Q: What does r2SCAN+rVV10 give for the (10-10) surface plane of Pb₃(AsO₄)Br₃ [R3m, No. 160]?
A: The semi-local DFT electron affinity (EA) is 2.49 eV and the depth of the valence band maximum below the vacuum level in semilocal DFT is 6.38 eV.

Task: estimate the r2SCAN result for B2 LiMg (face: (1 0 0)).
Answer: contribution of {100} to the surface area of the equilibrium crystal shape (ECS) 27 %

Q: What does G₀W₀@r2SCAN give for Bi₂ScO₄Cl [P4/mmm, No. 123] (start: r²SCAN)?
A: The lowest direct QP gap from one-shot GW starting from r2SCAN is 3.21 eV and the ΔEg (direct minus fundamental, G0W0 from r²SCAN) is 0.12 eV.

Task: estimate the r2SCAN+rVV10, averaged at 300 K result for TlBiF8 [P-1].
Answer: average hole effective mass 10.05 mₑ